Computed values

According to HSEsol, GeSc2SeTe3 [#44] (remark: doubtful: the step to a band edge, which was taken from another method's bands, may not hold here) has a calculated band-gap energy of 0.65 eV.

According to RPBE, a (11-20)-oriented surface of ordered Ta0.5Nb0.5C [#187] (thickness t = 9.2 Å) has a calculated band-gap energy of 0.00 eV.

At the HSE06@PBE level, a thin (010)-oriented layer of CsRbAu2Se2 (film thickness ~11 Å, plane indexed on the ordered lattice, Na replacing the outermost Rb atoms) shows a calculated band-gap energy of 2.28 eV.

According to LDA, InBAl2Sb2P2 [#25] has a calculated band-gap energy of 0.00 eV.

According to GW (G0W0 from PBE), ordered Si0.5Ge0.5C [#115] has a calculated band-gap energy of 2.21 eV.

According to r²SCAN, rhombohedral perovskite BiAlO3 has a calculated band-gap energy of 3.31 eV.

At the HSE03 level, a (001)-oriented surface of cristobalite-type germania [#92] (thickness t = 7.3 Å) shows a calculated band-gap energy of 3.32 eV. In experiments on bulk GeO2 (amorphous), the optical gap is 5.63 eV.

At the HSE06@PBE level, Sn2GeSiO8 [#5] shows a calculated band-gap energy of 4.48 eV.

At the PBEsol level, a (10-10)-oriented surface of NbMo2 [#164] (thickness t = 7.9 Å) shows a calculated band-gap energy of 0.00 eV.

According to PBEsol, a (11-20)-oriented surface of ordered AlP0.5Sb0.5 [#156] (thickness t = 4.1 Å) has a calculated band-gap energy of 1.65 eV.

According to r²SCAN, PdSeS [#14] (remark: doubtful: the gap is so narrow that the bands may be crossed or inverted) has a calculated band-gap energy of 0.12 eV. When PdSeS (PdS2 type) is measured, the band gap is 0.65 eV.

According to PBEsol, YLu3O6 [R3] has a calculated band-gap energy of 4.09 eV.